DFT results

Task: estimate the DFT-PBEsol result for Sn5OTe4 [R-3m, rhombohedral].
Answer: ρ 6.813 g/cm^3, mean distance to the closest neighbouring atom 2.978 Å, cell parameter a 4.262 Å, unit cell dimension c 52.05 Å and mean distance d_avg of the 6 nearest atoms from the O site 2.679 Å

Q: What does HSE03 give for Ni2CoAl3 [P3m1, trigonal]?
A: The density of electronic states g(E) within roughly 0.2 eV on either side of the Fermi level is 0.323 states/eV per atom, the spin polarization near the Fermi level is -13.50 % and the maximum spin magnetic moment on a single atom is 1.998 μB.

Task: estimate the DFT-HSE06 result for LaPd2Sb [Fm-3m, cubic].
Answer: heat of formation -1.0 eV atom⁻¹

Q: What does DFT-r2SCAN give for K2GeBr6 [I4/m]?
A: The C33 is 21.82 GPa, the C44 is 5.05 GPa, the Poisson's ratio νH in the Hill approximation is 0.335, the longitudinal sound speed in the polycrystalline material is 2.405 km s⁻¹, the polycrystalline shear wave velocity is 1.197 km s⁻¹ and the Debye temperature derived from elastic moduli is 127.0 K.

Q: What does DFT (LDA) give for Bi2CN2O2 [P-3m1]?
A: The heat of formation is -0.7 eV atom⁻¹.

Q: What does BLYP give for LiScRhSb [F-43m, cubic]?
A: The directionally averaged hole effective mass (harmonic mean) is 0.335 m_0, the Hill shear modulus is 41.09 GPa, the modulus of elasticity (Hill average) is 108.5 GPa, the C11 is 132.2 GPa and the C12 is 84.50 GPa.

Q: What does DFT-r2SCAN give for In4GaSb4As [I-4m2, tetragonal]?
A: The heat of formation is -0.2 eV atom⁻¹.

Task: estimate the rSCAN result for greenockite (CdS) (-2% biaxial strain in the (10-10) plane).
Answer: directionally averaged hole effective mass (harmonic mean) 0.395 m_0
In the lab, unstrained CdS (wurtzite, P63mc) shows a hole mass of 0.8 m_e.

Task: estimate the PET-OMat-S (machine-learned potential) result for TaNb2MoC4 [Cm, monoclinic] (remark: without LO-TO splitting).
Answer: highest optical phonon frequency at Γ 669 cm⁻¹

Task: estimate the DFT-HSE06 result for B8P6SbAs [Amm2, orthorhombic] (-2.4% uniaxial strain along [001]).
Answer: computed electronic band gap 1.4 eV

Task: estimate the DFT-r2SCAN result for Cu2SiSe3 [P21/c, monoclinic].
Answer: computed min. direct gap 1.291 eV

Q: What does DFT (LDA) give for CaReF6 [R-3, rhombohedral] (-2.4% uniaxial strain along [0001], other dimensions held)?
A: The maximum spin magnetic moment on a single atom is 2.160 μB.